Task: estimate the PBE+D3(BJ) result for a 2D form of HfSnSe4 (No. 10) (3 layers).
Answer: electron work function 5.83 eV

Task: estimate the r2SCAN+D3(BJ) result for N substituting for S (next to 2 Sn and 1 Zr) in HfZrSn2S4Se4 (C2/m) (8.33% N).
Answer: length of lattice vector a 12.10 angstrom, b lattice parameter 7.358 angstrom, unit-cell edge length c 8.683 angstrom, average nearest-neighbor distance at the 3-coordinate dopant site 2.092 angstrom and ΔV/V (per-atom volumes) -1.769 %

Q: What does PBE0 give for C substituting for N (next to 4 Sc and 2 Y) in YSc2N3 (Cmcm) (8.33% C) (remark: doubtful)?
A: The total spin magnetic moment of the cell is 0.000 Bohr magnetons and the maximum site-projected spin moment is 0.000 Bohr magnetons.

Q: What does PBE give for a neutral Si vacancy (4-fold site) in Si2CGe (P3m1) (36-atom cell)?
A: The largest atomic shift in the host crystal is 0.448 angstrom.

Q: What does PET-MAD-S 1.6 (machine-learned potential) give for Ga replacing Sn (Ga_Sn) in Hf2CSn MAX phase (1 in 8)?
A: The substitution energy E_sub is -0.07 eV.

Q: What does r²SCAN give for In6P4SbAs (No. 21)?
A: The volume is 27.6 Å3/atom.

Q: What does PBE give for CoWP (No. 62)?
A: The ΔEf is -0.44 eV per atom.

Task: estimate the PBEsol result for FeRu (No. 123) (remark: doubtful).
Answer: minimum optical phonon frequency ω_min at the Γ point (imaginary modes negative) 168.5 cm⁻¹

Q: What does PBEsol give for the (11-20) surface plane of PtTe (No. 166) (7.9 Å film) (remark: doubtful: it includes the strain energy of another functional's geometry)?
A: The specific surface energy is 0.94 J m⁻².

Task: estimate the PBEsol result for the (11-20) surface plane of Mg2Zn2S3Se (No. 156) (5.9 Å film).
Answer: specific surface energy 0.54 J m⁻²

Q: What does rev-vdW-DF2 give for Au replacing Ru (Au_Ru) in ruthenium diboride (No. 59) (1 in 8) (remark: doubtful: it includes the strain energy of another functional's geometry)?
A: The substitution energy E_sub is 4.34 eV.

Task: estimate the WC result for the (100) surface plane of Ga5P2As3 (No. 44) (7.9 Å film).
Answer: CBM depth below vacuum 3.92 eV